Compound; Case; Method; Remark; ¹⁷O C_Q [MHz]; Asymmetry parameter η of the electric field gradient tensor
a-InGaZnO4 model prepared by cooling at 270 K/ps; "O atom (bonded to 1 In, 2 Ga and 1 Zn; to 1 In, 1 Ga and 1 Zn without the defect; 3.07 Å from the defect) at an O vacancy (charge +2; the missing O was bonded to 1 In, 1 Ga and 2 Zn; nearest metals Zn at 1.6 Å, In at 2.3 Å, Zn at 2.3 Å, Ga at 2.7 Å and In at 3.4 Å)"; r²SCAN; "such values missed their lab check; a learned potential made the glass"; 3.37; 0.89